{"compound": "SrUO4", "space_group": "R-3m", "system": "(11-20) surface, 3.9 Å film", "method": "r2SCAN+D3(BJ)-ATM", "IP [eV]": 5.11}
{"compound": "GeBi2Se4", "space_group": "R-3m", "system": "sheet, 2 layers", "method": "HSE", "IP [eV]": 5.82}
{"compound": "PbSnSe2", "space_group": "P4/nmm", "system": "(100) surface, 4.4 Å film", "method": "GGA-PBEsol", "IP [eV]": 4.72}
{"compound": "Rb2AgRhCl6", "system": "(10-10)-oriented film, about 12 Å thick (on the ordered crystal's own axes)", "method": "GGA-PBEsol", "IP [eV]": 4.84}
{"compound": "BeTlCl3", "space_group": "C2/m, #12", "system": "(001) surface, 10.5 Å film", "method": "HSE", "IP [eV]": 7.74}
{"compound": "InMnVF6", "space_group": "P312, #149", "system": "(11-20) surface, 5.5 Å film", "method": "HSE", "IP [eV]": 6.51}
{"compound": "CdI2", "space_group": "P-3m1", "system": "sheet, 2 layers", "method": "DFT-LDA", "IP [eV]": 6.53}
{"compound": "AsNbO4", "space_group": "P-1, #2", "system": "free-standing 2D crystal, 1 layer", "method": "HISS+SOC", "IP [eV]": 7.75}
{"compound": "BeAg2I4", "space_group": "I-42m, #121", "system": "(101) surface, 5.6 Å film", "method": "r²SCAN", "IP [eV]": 6.22}
{"compound": "BaMg2As2", "space_group": "I4/mmm, #139", "system": "(100) surface, 17.2 Å film", "method": "DFT-LDA", "IP [eV]": 4.04}
{"compound": "MgBe2N2", "space_group": "P-3m1, #164", "system": "(10-11) surface, 11.4 Å film", "method": "HSE", "IP [eV]": 4.63}
{"compound": "LaSF", "space_group": "P-6m2, #187", "system": "(11-20) surface, 8.2 Å film", "method": "DFT-LDA", "IP [eV]": 5.56}
{"compound": "CuInS2", "space_group": "Pna2_1, #33", "system": "(010) surface, 7.7 Å film", "method": "GGA-PBEsol", "IP [eV]": 5.19, "experiment": "CuInS2 (I-42d): ionisation energy 5.05 eV"}
{"compound": "BaZnTiSe4", "space_group": "P4/nbm, #125", "system": "(100) surface, 12.2 Å film", "method": "GGA-PBEsol", "IP [eV]": 5.81}
{"compound": "Ga3BN3P", "space_group": "P3m1, #156", "system": "(11-20) surface, 4.8 Å film", "method": "r2SCAN+rVV10", "IP [eV]": 5.55}
{"compound": "Bi2SeO6", "space_group": "Ccce, #68", "system": "(110) surface, 8.0 Å film", "method": "HISS+SOC", "IP [eV]": 8.06}